Q: What does PBE0-D3(BJ)//ωB97X-D3(BJ) give for gaseous PO⁻ (triplet, anion of: phosphorus monoxide) (remark: the singlet is spin-contaminated, so the true gap is probably about twice this)?
A: The singlet–triplet electronic energy gap (E_S − E_T) is 0.23 eV.

Q: What does dielectric-dependent range-separated hybrid r2SCAN give for interstitial S inside the layer in free-standing monolayer WSSe (Janus 2H) (remark: a charge is only barely stable)?
A: The ground-state charge for electron chemical potential at midgap is 0.00 e, the most positive thermodynamically stable charge is 1 e and the q_min (stable charge states) is -1 e.

Q: What does RPBE//rev-vdW-DF2 give for the reaction Al(iPr-amd)I* → AlI* + iPr-amd* on Al/Co-terminated CoAl(110) (iPr-amd: N,N'-diisopropylacetamidinate) (remark: a bond is so stretched that an adsorbate may be little more than its pieces; the program warned about an electronic state; the barrier may be far too high, as the path may not begin at the reactant's lowest pose)?
A: The forward activation barrier from the adsorbed reactant is 2.27 eV.

Task: estimate the r²SCAN result for Rh substituting for Zr in monoclinic zirconia (net spin 1 μB at charge -4 and 0 μB at charge -5, in a metastable form at charge -5) (remark: one charge is never the lowest (negative U); it has rearranged away from the named sites; one vibration describes it poorly; one charge would lose its carrier to a band; other motions may carry the capture; the host also self-traps holes; from an extrapolated curve; such barriers missed their lab check, and real ones can be far lower).
Answer: ΔE_b for h⁺ capture (Marcus), initial charge state -5 1.32 eV

Q: What does r2SCAN+rVV10 give for a surface O atom (bonded to H, and to C of the adsorbate; accepting an H bond from O, donating an H bond to O; 0.7 Å above the adsorbate-free surface's top heavy atom) beside reacted CF2 (turned into CHF2O (with OH from the slab, on Si)) on (0001)-oriented crystalline SiO2 (α-quartz) with 9.7 geminal surface hydroxyls per nm² (coverage 0.70 per nm²) (remark: other products may be lower)?
A: The bond length d(O-H) is 0.99 Å, the bond length between surface O and adsorbate C is 1.36 Å, the r(H···O) as hydrogen-bond donor is 1.74 Å and the r(H···A) as hydrogen-bond acceptor from O–H is 1.78 Å.

Q: What does PBEsol + defect scattering theory give for Hf on Ni's site in NiSi (space group Pnma) (remark: not checked against measurements)?
A: The average residual resistivity per at.% over crystal directions, dilute limit is 43.4 μΩ cm per at.%.

Task: estimate the transition-state theory on rev-vdW-DF2//r2SCAN+rVV10 result for the reaction O-H* + HfCp(NMe2)3 → O-Hf(C5H5)(NMe2)2* + HNMe2 (HfCp(NMe2)3 = (cyclopentadienyl)tris(dimethylamido)hafnium) at a full inhibitor layer of butanoic acid (bound by nPrCOOH + OH* → C4H7O2* + H2O; 5.0 per nm²) on amorphous HfO2 surface bearing 6.7 OH groups per nm² (1.19 nm² cell, gas at 10 Pa) (remark: not checked against measurements; from a constrained structure, not a true saddle; one patch of a glass that a learned potential made; with estimated vibrations).
Answer: common logarithm of the forward reaction rate coefficient (per second, from the adsorbed state) at 250 °C -78.0

Q: What does r²SCAN give for a Zn atom (bonded to 4 O; 2.74 Å from the defect) at an O vacancy holding one H (charge -1; as H on metal; the missing O was bonded to 2 In and 2 Zn; nearest metals In at 2.0 Å, Zn at 2.0 Å, In at 2.5 Å, Zn at 2.8 Å and Ga at 3.6 Å) in a-InGaZnO4 (remark: such values missed their lab check; a learned potential made the glass; it may ionize in a larger cell; metals trap two of the electrons, and in HSE06 such forms are almost never as stable as charge +1)?
A: The QCC C_Q for Zn-67 is 26.2 MHz and the electric field gradient asymmetry parameter is 0.81.

Q: What does ωB97M-V/SMD//B3LYP-D4 give for the first intermediate in the aqueous cleavage of the Si-Si bond of Si(OSiH3)3-SiH3 (a cluster model of silicon under its native oxide) by OH⁻ (3 further explicit waters, etchant at 1 mol/L, associative path; at this point: adduct)?
A: The Wiberg bond order between the central Si and the leaving Si is 0.86, the central Si atomic charge (IAO) is 1.51 e and the IAO charge q(Si) of the leaving atom is 0.26 e.

Task: estimate the transition-state theory on r2SCAN+rVV10 result for the reaction [S]* + MoCl5 → Cl* + [S]MoCl4* at a full inhibitor layer of benzenethiol (bound by PhSH → C6H5* + S* + ½ H2; 2.0 per nm²) on bare W(110) (1.48 nm² cell, gas at 10 Pa) (remark: not checked against measurements; from a constrained structure, not a true saddle; the product can fall back, so it assumes a further step that takes 1 s; with estimated vibrations).
Answer: log10 of the net turnover frequency in s⁻¹ at 250 °C, neglecting competing reactions 1.7, log10 of the net turnover frequency in s⁻¹ at 400 °C, neglecting competing reactions 1.3 and log10 of the net turnover frequency in s⁻¹ at 550 °C, neglecting competing reactions -0.7

Q: What does scalar-relativistic r2SCAN give for the Mg + Rb system (two neutral atoms in free space) (lowest electronic state found)?
A: The E(next) − E(lowest) for the electron configurations found at R = 3.5 Å is 0.57 eV.

Q: What does binary-encounter-Bethe (BEB) theory on Hartree-Fock orbitals with an ωB97M-V threshold give for gaseous AlHF2 (name: difluorohydridoaluminium) (remark: not checked against measurements)?
A: The peak electron-impact total ionization cross section (TICS) is 4.50 Å² and the position of the maximum in the electron ionisation cross-section is 98 eV.

Q: What does r2SCAN+rVV10 give for SnCl4 on freestanding 1L-MoS2 (coverage 0.72 per nm², intact)?
A: The shortest non-bonded adsorbate Cl to surface S distance is 3.58 Å and the largest change in Sn-Cl bond length on adsorption is 0.002 Å.

Q: What does PBE0-D3(BJ)/SMD//B3LYP-D4 give for the aqueous cleavage of the Si-O bond of Si(OH)3-OAs(OH)2 (a cluster model of arsenic-doped oxide) by acid hydrolysis with H3O⁺ (3 further explicit waters, etchant at 1 mol/L, associative path) (remark: this method missed its lab check; probably too high, as the hydronium must stay beside the bond)?
A: The activation free energy at 25 °C (largest rise from the reactants or any earlier minimum) is 75.5 kJ mol⁻¹ and the log10(k_Eyring/s⁻¹) per bond at 25 °C with 1 mol/L etchant is -0.4.

Task: estimate the PBE0-D3(BJ)//ωB97X-D3(BJ) result for the gas-phase dissociative electron attachment e⁻ + SbMe2(iPr) → SbMe2⁻ + iPr (remark: not checked against measurements).
Answer: thermochemical threshold at 0 K 1.37 eV

Task: estimate the HSE06-D3(BJ)//r2SCAN+rVV10 result for the reaction Al (adatom) + Ga (top layer) → Al (top layer) + Ga (adatom) (an adatom's exchange into the top layer) on bare GaN(10-10) surface (1.32 nm² cell) (remark: not checked against measurements).
Answer: energy change of the reaction -1.67 eV

Q: What does r2SCAN+rVV10 give for polar orthorhombic (Pca21) HfO2 with In on 6.25% of the cation sites and compensating vacancies on 1.56% of the O sites (stress-free, one quasi-random Hf30In2O63 cell)?
A: The one third of the trace of the static dielectric tensor at fixed strain is 20.6, the κ along the long axis a (static, fixed strain) is 18.3, the b-axis static k value at fixed strain is 22.0 and the κ along the polar axis c (static, fixed strain) is 21.5.

Q: What does harmonic transition-state theory on optB88-vdW//rev-vdW-DF2 give for the elementary step COOH* → CO2* + H* on O-covered Mo(110) with 10.7 preadsorbed O atoms per nm² (1.12 nm² cell) (remark: the same calculation in rev-vdW-DF2 missed its lab check on clean surfaces' barriers; the layer rearranges into a lower form than its reference; the layer has a lower arrangement that the search missed; the barrier may be far too high, as the path may not begin at the reactant's lowest pose; the layer rearranges into a higher form than its reference, and a lower one may exist)?
A: The log10 of the reverse rate constant in s⁻¹ at 300 °C, per site at unit coverages is 1.2.

Q: What does PBE0-D3(BJ)/SMD//B3LYP-D4 give for Si–N bond cleavage in SiH3-NHSiH3 (a cluster model of H-rich nitride or polysilazane) by OH⁻ in aqueous solution (3 further explicit waters, etchant at 1 mol/L, an alternative to the lowest path found, associative path) (remark: this method missed its lab check; the vibrations don't confirm a saddle; ωB97M-V's Si-N barriers are far below those from measured etch rates)?
A: The activation free energy at 25 °C (largest rise from the reactants or any earlier minimum) is 48.0 kJ mol⁻¹.

Task: estimate the r2SCAN+rVV10 result for polar orthorhombic HfO2 with Si substituting for 6.25% of the cations ((001) film at -2% biaxial strain, one quasi-random Hf30Si2O64 cell, uniform polarization reversal with the polar and spacer layers swapping roles).
Answer: V‡ per cation site 32.01 Å^3 and computed electronic band gap (at the transition state) 5.09 eV

Q: What does HSE06 give for Ge on Ga's site with added H near the interface of amorphous Al2O3 on amorphous InGaZnO4 (2.2 Å into the amorphous InGaZnO4 from interface 1) (remark: one site in one model; not checked against measurements)?
A: The passivation reaction energy at the midgap Fermi level of amorphous InGaZnO4, chemical potential set by H2 molecules (negative if exothermic) is -2.07 eV.

Task: estimate the r2SCAN on r2SCAN+rVV10 geometries result for an I atom (bonded to Zr, and to Cu of the surface; one of 2 alike) of intact adsorbed ZrI4 on Cu(111) (clean surface) (coverage 1.14 per nm²).
Answer: ground-state QTAIM charge of I -0.47 e, Bader charge on I in the core-hole state, including the charge of the hole -0.01 e and Bader electrons gained by the adsorbate upon core-hole creation (overestimates the charge transfer) 0.74

Q: What does r2SCAN-D4//ωB97X-D3(BJ) give for the gas-phase dissociative electron attachment e⁻ + Se(vinyl)Cl → Se(vinyl)⁻ + Cl (remark: not checked against measurements)?
A: The thermochemical threshold at 0 K is 0.52 eV.

Q: What does HSE06 on r2SCAN geometries give for an O atom (bonded to 1 Ga and 2 Zn at 1.89 to 2.02 Å) in amorphous In-Ga-Zn oxide (In:Ga:Zn = 2:1:3) (defect-free, quenched sample 1) (remark: such values missed their lab check; a learned potential made the glass; the sign means little, as η is near 1)?
A: The NQCC C_Q for ¹⁷O is -2.04 MHz.

Task: estimate the scalar-relativistic r2SCAN result for the Si + Zn system (two neutral atoms in free space) (lowest electronic state found).
Answer: highest occupied molecular orbital energy at a separation of 0.5 Å -6.64 eV, highest occupied molecular orbital energy at a separation of 0.6 Å -6.62 eV, highest occupied molecular orbital energy at a separation of 0.7 Å -6.66 eV, highest occupied molecular orbital energy at a separation of 0.8 Å -6.07 eV, highest occupied molecular orbital energy at a separation of 0.9 Å -5.63 eV and highest occupied molecular orbital energy at a separation of 1 Å -5.33 eV

Task: estimate the r2SCAN+rVV10 result for vacancy-compensated Cd-doped Hf0.5Zr0.5O2 (monoclinic, P21/c) with 9.38% Cd on cation sites and 4.69% vacancies on O sites (stress-free, one quasi-random Zr15Hf14Cd3O61 cell).
Answer: effective coordination number (ECN) of Cd 5.6, mean bond length at Cd sites 2.265 Å, effective coordination number (ECN) of Hf 6.5, mean bond length at Hf sites 2.119 Å, effective coordination number (ECN) of Zr 6.4 and mean bond length at Zr sites 2.130 Å

Task: estimate the PBEsol on r2SCAN+rVV10 geometries result for a free-standing (001) film of 6 cation layers cut from polar orthorhombic (Pca21) Hf0.5Zr0.5O2 (polar axis c, Hf and Zr in alternate planes, with 1 × (F⁻ added on the positive face and O replaced by F on the negative face) per 26 Å² cell) (remark: not checked against measurements).
Answer: γ_surf (mean of both faces, relative to the crystal and free HF and H2O at 0 K) 1.03 J/m², E_rel w.r.t. bulk monoclinic P21/c, HF(g) and H2O(g) at 0 K 338.6 meV per cation, ΔE_bulk of the parent phase relative to the m-phase (P21/c) 55.8 meV per cation and vacuum level offset ΔE_vac (positive polar face minus negative polar face) -0.88 eV

Q: What does RPBE//r2SCAN+rVV10 give for the ligand transfer F* + TiCl4 → Cl* + TiFCl3, which hands Cl to a top Ga atom (originally bonded to 3 F and 2 O; already with 1 Cl in place of as many F) on fluorinated β-Ga2O3(010), with 11.6 F per nm² (1.37 nm² cell) (remark: r2SCAN+rVV10 missed its lab check on barriers; a higher saddle may lie on the way; a lower path may exist; the surface is metastable, as it has a lower form)?
A: The ΔE‡ relative to the adsorbed state is 1.17 eV, the transition-state energy vs. reactants at infinite separation is 1.27 eV and the reverse barrier height referenced to the adsorbed products is 0.34 eV.

Q: What does r2SCAN-D4//ωB97X-D3(BJ) give for the reaction AlFI(g) → AlF(g) + I(g) (remark: not checked against measurements)?
A: The D_0 is 1.80 eV.

Q: What does RPBE//rev-vdW-DF2 give for splitting of chemisorbed AlHI into adsorbed AlI and a hydrogen adatom on Al-terminated Al3Ta(110) (remark: this method puts whole depositions too far uphill; the surface itself rearranges)?
A: The reaction energy E_rxn, non-interacting separate adsorbates is 0.62 eV.

Task: estimate the PBE0-D3(BJ)//ωB97X-D3(BJ) result for the gas-phase dissociation SiMe2(OEt) → SiMe(OEt) + CH3 (remark: not checked against measurements).
Answer: D_0 2.33 eV

Task: estimate the optB88-vdW//rev-vdW-DF2 result for the reaction Al(CH3)2* + RuF5* → Al(CH3)2F* + RuF4* on the Al-terminated RuAl(100) surface (remark: this method puts whole depositions too far uphill).
Answer: reaction energy E_rxn, non-interacting separate adsorbates -2.67 eV